{"formula": "Ba4S2Sb", "sg": "Cmcm", "xc": "GGA-PBEsol", "remark": "without LO-TO splitting", "highest zone-center phonon frequency [cm-1]": 208}
{"formula": "KMnTe2", "sg": "I-4m2", "case": "(100) surface plane, 10.7 Å film", "xc": "HSE", "density of states within about 0.2 eV of the Fermi level [states/eV per atom]": 0.239, "spin polarisation near the Fermi level [%]": 100, "largest spin moment on one atom [μB]": 4.434}
{"formula": "ordered K0.2Na0.8I", "sg": "Immm", "case": "calcium substituting for potassium (CaK), 1 in 5", "xc": "PET-OMAD-S (machine-learned potential)", "substitution energy [eV]": -1.01}
{"formula": "F6SrTe", "sg": "C2/m", "case": "(100) surface plane, 4.5 Å film", "xc": "GGA-PBEsol", "ionization energy [eV]": 6.67}
{"formula": "BrHIY", "sg": "P-3m1", "case": "2D slab, 3 layers", "xc": "rVV10", "mean electron effective mass [m_e]": 1.23}
{"formula": "InSSbTe2", "sg": "Cm", "xc": "PBEsol+D3(BJ)", "remark": "doubtful: it includes the strain energy of another functional's geometry", "formation energy [eV/atom]": -0.23}
{"formula": "CN2Ti2V", "sg": "I4/mmm", "case": "nickel substituting for vanadium (Ni(V)), 1 in 5", "xc": "HSE", "remark": "doubtful", "density of states within about 0.4 eV of the Fermi level [states/eV per atom]": 0.238}
{"formula": "V2RhGa", "sg": "I4/mmm", "case": "(100) surface, 6.2 Å film", "xc": "GGA-PBEsol", "surface energy [J/m2]": 2.43}
{"formula": "AgHfPd14", "sg": "P4/mmm", "case": "neutral hafnium on the palladium site (HfPd) (site 2 of 5), 32-atom cell, from the pure elements", "xc": "MACE-MPA-0 (machine-learned potential)", "formation energy [eV]": -3.61}
{"formula": "PuIr2", "sg": "Fd-3m", "case": "Hf substituting for Pu, 1 in 8", "xc": "GGA-PBEsol", "density of states within about 0.4 eV of the Fermi level [states/eV per atom]": 2.006, "spin polarisation near the Fermi level [%]": 66.99, "net spin moment of the cell [μB]": 33.62, "largest spin moment on one atom [μB]": 4.748}
{"formula": "CaPt4Sn2Y", "sg": "P-6m2", "case": "(11-20) surface plane, 6.8 Å film", "xc": "PET-MAD-S 1.6 (machine-learned potential)", "surface energy [J/m2]": 1.19}
{"formula": "Hf4Zr3Ti", "sg": "Pmn21", "case": "Na substituting for Zr (site 1 of 2), 1 in 12", "xc": "GGA-PBEsol", "density of states within about 0.4 eV of the Fermi level [states/eV per atom]": 1.062}